Calculations on Ti incorporated on the In sublattice (Ti_{In}) in zinc-blende InAs with r²SCAN+rVV10 yield a distance from the Ti atom to its nearest neighbour, As (charge +1) of 2.49 Å and a displacement of the Ti atom from the lattice site (charge +1) of 0.07 Å. Calculations on Ti incorporated on the In sublattice (Ti_{In}) in cubic In3AlAs4 (space group P-43m) (alloy with an ordered atomic arrangement) with DFT-HSE06 yield a distance from the Ti atom to its nearest neighbour, As (charge 0) of 2.55 Å and a displacement of the Ti atom from the lattice site (charge 0) of 0.01 Å.